## O-deficient site (V_O) with added N close to the a-ZrO2/a-SiO2 interface, 1.2 Å into the amorphous ZrO2 from interface 1
HSE results
remark: one site in one model; the defect moves or rebonds away from this site; includes a wider rearrangement of the stack; not checked against measurements
binding energy of N relative to a free N atom (positive if bound), charge state +1 before and after binding: 4.14 eV

## As vacancy with added N near the Al2O3/As-terminated GaAs(001) interface, 0.7 Å into the GaAs from interface 1, the upper As-terminated (001) face of GaAs against Al2O3
HISS results
remark: one site in one model; the defect moves or rebonds away from this site; includes a wider rearrangement of the stack; not checked against measurements
binding energy of N relative to a free N atom (positive if bound), charge state +1 before and after binding: 6.48 eV
binding energy of N relative to a free N atom (positive if bound), charge state 0 before and after binding: 6.60 eV
Eb vs. free N atom (EF = EV of GaAs, positive when bound): 6.48 eV

## O vacancy with added N near the Al2O3/Si(001) interface, 0.2 Å into the amorphous Al2O3 from interface 1, the upper (001) face of Si against Al2O3
r²SCAN results
remark: one site in one model; not checked against measurements
N detachment energy to a free atom (electron chemical potential at the Si valence band top, positive if bound): 6.17 eV
binding energy Eb with respect to a free N atom (EF at Si mid-gap, Eb > 0 if bound): 6.55 eV
nitrogen binding energy referenced to the free atom for a Fermi level at the silicon conduction band edge (positive when bound): 6.93 eV

## an O vacancy with added N near the interface of Al2O3 on Ge(001), 0.4 Å into the amorphous Al2O3 from interface 1, the upper (001) face of Ge against Al2O3
HISS results
remark: one site in one model; includes a wider rearrangement of the stack; the carrier is trapped on other atoms nearby; its rebonding leaves an atom further out short of a bond; not checked against measurements
binding energy of N relative to a free N atom (positive if bound), charge state -1 before and after binding: 6.02 eV